{"compound": "α-quartz silica", "system": "(0001) face, 9.1 Å film", "method": "DFT-PBEsol", "ionisation energy [eV]": 8.36, "experiment": "SiO2 (amorphous): ionisation energy = 9.4 eV"}
{"compound": "cubic Zn₃CdS₄", "space_group": "P4̄3m, #215", "method": "WC", "remark": "doubtful: it includes the strain energy of another functional's geometry", "ΔE_mix vs. F4̄3m ZnS and F4̄3m CdS [meV/atom]": 14.54}
{"compound": "matlockite-type bismuth oxychloride", "system": "2D slab, 1 layer", "method": "PBEsol+D3(BJ)", "ionisation energy [eV]": 7.44}
{"compound": "LiMnAs", "space_group": "P4/nmm", "system": "(100) surface, 3.8 Å film", "method": "DFT-r2SCAN", "remark": "not the ground state", "D(E) averaged from about 0.2 eV below to about 0.2 eV above EF [states/eV per atom]": 0.430, "spin polarization ratio near the Fermi energy [%]": 44.42, "maximum spin magnetic moment on a single atom [Bohr magnetons]": 3.481}
{"compound": "monoclinic Pt₂AuAg", "space_group": "C2/m, #12", "system": "(010) face, 8.4 Å film", "method": "PET-OMAD-S (machine-learned potential)", "surface formation energy [J m⁻²]": 1.74}
{"compound": "Ca2N", "space_group": "R-3m", "method": "DFT-r2SCAN", "D(E) averaged from about 0.2 eV below to about 0.2 eV above EF [states/eV per atom]": 0.267, "mean Fermi speed [10⁵ m/s]": 5.173}
{"compound": "orthorhombic Mo₂Pt₃Pd", "space_group": "Pmm2, #25", "method": "DFT-PBEsol", "E_f [eV per atom]": -0.35}
{"compound": "HfZrSi2", "space_group": "P21/m", "system": "(010) surface, 5.7 Å film", "method": "DFT-PBE", "remark": "doubtful", "D(E) averaged from about 0.2 eV below to about 0.2 eV above EF [states/eV per atom]": 0.381}
{"compound": "trigonal Au₃CuSn₄", "space_group": "P3̄m1, #164", "system": "substitutional indium on the tin site (next to 3 Au and 3 Cu), 1 in 16", "method": "DFT-PBE", "D(E) averaged from about 0.4 eV below to about 0.4 eV above EF [states/eV per atom]": 0.337}
{"compound": "monoclinic CoNi₆", "space_group": "C2/m, #12", "method": "PET-OMat-S (machine-learned potential)", "lowest optical-branch frequency at the BZ center (negative for an imaginary mode) [cm^-1]": 134.4}
{"compound": "cubic Tl₃VSe₄", "space_group": "I4̄3m, #217", "system": "substitutional phosphorus on the selenium site, 25% P", "method": "DFT-PBEsol", "unit-cell parameter a [Å]": 7.519, "average distance from the dopant atom to the nearest neighboring atom [Å]": 2.296, "relative variation of the volume per atom [%]": -7.406}
{"compound": "monoclinic HfSnS₄", "space_group": "C2/m, #12", "method": "vdW-DF-cx", "D(E) averaged from about 0.2 eV below to about 0.2 eV above EF [states/eV per atom]": 0.120}
{"compound": "stannite Cu2ZnGeS4", "space_group": "I-42m", "system": "neutral Zn vacancy, 32-atom cell", "method": "DFT-PBEsol", "remark": "doubtful: the moment doesn't fit the electron count, so bands are partly filled on this k-mesh", "total magnetic moment per cell [Bohr magnetons]": 0.725, "maximum spin magnetic moment on a single atom [Bohr magnetons]": 0.042}
{"compound": "tetragonal WSi2", "space_group": "I4/mmm", "system": "(001) surface, 11.7 Å film", "method": "DFT-PBE", "D(E) averaged from about 0.2 eV below to about 0.2 eV above EF [states/eV per atom]": 0.490}
{"compound": "3R-molybdenum ditelluride", "space_group": "R3m, #160", "system": "2D slab, 1 layer", "method": "DFT (LDA)", "E_f [eV per atom]": -0.16}
{"compound": "In₃GaS₄", "system": "2D slab", "method": "DFT-r2SCAN", "E_f [eV per atom]": -0.71}
{"compound": "tetragonal CdZn₂S₂Se", "space_group": "I4̄m2, #119", "method": "DFT-PBEsol", "volume per atom [Å³/atom]": 22.0}
{"compound": "rhombohedral GaLuIn₂O₆", "space_group": "R3, #146", "method": "SCAN", "remark": "doubtful: it includes the strain energy of another functional's geometry", "ΔE_mix vs. R3 GaIn₃O₆ and R3 GaLu₃O₆ [meV/atom]": 8.738}
{"compound": "tetragonal Zn₂SSe", "space_group": "P4̄m2, #115", "system": "neutral missing sulfur atom, 32-atom cell", "method": "DFT-r2SCAN", "average nearest-neighbor outward relaxation at the defect site [Å]": -0.223, "largest displacement of a host atom [Å]": 0.597}
{"compound": "monoclinic Mg₂STe", "space_group": "Cm, #8", "system": "(010) face, 10.8 Å film", "method": "DFT-r2SCAN", "ionisation energy [eV]": 5.89}
{"compound": "AgIn", "system": "(100)-oriented film, about 12 Å thick ({101} on the underlying tetragonal axes), with Al for the outermost In", "method": "DFT-PBE", "calculated band gap Eg [eV]": 0.00}
{"compound": "orthorhombic TaNb₂CN₂", "space_group": "Immm, #71", "system": "(010) face, 6.6 Å film", "method": "DFT-PBE", "remark": "doubtful: it includes the strain energy of another functional's geometry", "surface formation energy [J m⁻²]": 1.35}
{"compound": "orthorhombic PtSn₄", "space_group": "Ccce, #68", "method": "DFT-PBE", "E_f [eV per atom]": -0.27}
{"compound": "MoWSe₄", "system": "2D slab", "method": "DFT-PBEsol", "unit-cell parameter a [Å]": 3.270, "length of lattice vector b [Å]": 5.664, "thickness between the outermost atoms [Å]": 3.335}